Calculated properties

[TASK] near-interfacial arsenic vacancy in the HfO2/GaAs(110) system, 5.0 Å into the GaAs from interface 1, the upper (110) face of GaAs against HfO2, at a site bonded to 4 Ga (remark: one site in one model; shallow levels aren't counted; the defect moves or rebonds away from this site): q(EF = E_VBM), GaAs = 1 e, stable charge state for the Fermi level at the GaAs conduction band minimum = -3 e
[TASK] As dangling bond (backed by two Ga and one As) with Se in place of the As near the interface of Al2O3 on As-terminated GaAs(001), 1.2 Å into the GaAs from interface 2, the lower As-terminated (001) face of GaAs against Al2O3 (remark: one site in one model; shallow levels aren't counted): q(EF = E_VBM), GaAs = 0.00 e, stable charge state for the Fermi level at the GaAs conduction band minimum = -2 e